Calculated properties

formula	space group	functional	remark	net magnetic moment μ [μB per atom]
Y3Zn4Si4	Immm	DFT-r2SCAN	-	0.0
ScPdSi	Pnma, no. 62	DFT-r2SCAN	-	0.0
layered lithium cobalt oxide	-	r²SCAN+U	-	0.0
TiV$_{2}$	I4/mmm, no. 139	DFT-PBEsol	-	0.0
InSiTe$_{3}$	P$\bar{3}$1m, no. 162	vdW-DF-cx	-	0.0
ZnBeSi2N4	I-4	DFT-HSE06	-	0.0
Ruddlesden–Popper Sr$_{3}$V$_{2}$O$_{7}$	-	r²SCAN+U	the magnetic order is undecided	0.0
MgZn$_{3}$Se$_{4}$	I$\bar{4}$2m, no. 121	HSEsol	-	0.0
Li2CdSnTe4	I-4	DFT-r2SCAN	-	0.0
CuNiMnO4	Imma	r²SCAN+U	the magnetic order is undecided	0.0
Cu$_{2}$ZnSiSeS$_{3}$	P1, no. 1	DFT-HSE06	-	0.0
LiGa$_{3}$P$_{2}$Se$_{2}$	Fmm2, no. 42	DFT-r2SCAN	-	0.0